First-principles data

1. MgMoO4 (I41/a): r2SCAN (remark: without LO-TO splitting) highest phonon wavenumber at q = 0 (without LO–TO splitting) 875 cm-1
2. tetragonal ordered CuIn$_{0.5}$Ga$_{0.5}$Te$_{2}$ (I$\bar{4}$, No. 82), under 8 GPa: PBEsol (remark: without LO-TO splitting) highest phonon wavenumber at q = 0 (without LO–TO splitting) 240 cm-1
3. tetragonal ordered Hf$_{0.5}$Ti$_{0.5}$Li (P4mm, No. 99): WC E$_{f}$ 0.1 eV/atom
4. SrMg5As4 (P-3m1): HSE06 calculated energy band gap 1.7 eV
5. rhombohedral ordered AlP$_{0.25}$As$_{0.75}$ (R3m, No. 160), +1% (0001) biaxial strain: DD-r²SCANH calculated minimum direct energy gap 2.963 eV
6. Cd2SCl2 (P-3m1): HSE06+D3(BJ) volume per atom 22 Å³ per atom
7. monoclinic ordered Cd$_{0.6}$Zn$_{0.4}$S$_{0.2}$Te$_{0.8}$ (Cm, No. 8), -3.6% (010) biaxial strain: PBEsol calculated energy band gap 0.8 eV
8. cubic IrGe (P2$_{1}$3, No. 198): HISS mean density of states in a window of roughly ±0.2 eV centred on E$_{F}$ 0.096 states/eV per atom, modulus of rigidity (Hill average) 66.95 GPa, Hill-averaged Young's modulus 184.7 GPa, c$_{11}$ 347.7 GPa, c$_{12}$ 209.2 GPa, c$_{44}$ 65.47 GPa
9. rhombohedral AuLiH$_{2}$ (R$\bar{3}$m, No. 166), under uniaxial strain of +3% in the [0001] direction: B1WC calculated energy band gap 1.0 eV
10. orthorhombic ordered In$_{0.4}$Ga$_{0.6}$P$_{0.8}$As$_{0.2}$ (Imm2, No. 44): r2SCAN density 4.645 g/cm^3, average nearest-neighbour interatomic distance 2.410 Å, lattice constant a 4.005 Å, b-axis lattice constant 20.01 Å, lattice parameter c 5.688 Å, avg. distance from Ga to its 4 NNs 2.394 Å
11. MgHg2ZnTe4 (P-4m2): TPSS (remark: doubtful: it includes the strain energy of another functional's geometry) E$_{f}$ -0.4 eV/atom
12. monoclinic ordered Cs$_{1.5}$Rb$_{0.5}$CuP (Pm, No. 6), -3.6% (100) biaxial strain: r2SCAN (remark: without LO-TO splitting) highest phonon wavenumber at q = 0 (without LO–TO splitting) 342 cm-1